Simulation summary

Calculations on MoNi$_5$ (P$\bar{6}$2m) (at 20 GPa) with LAK yield a mean density of states in a window of roughly ±0.2 eV centred on E$_F$ of 1.013 states/eV per atom.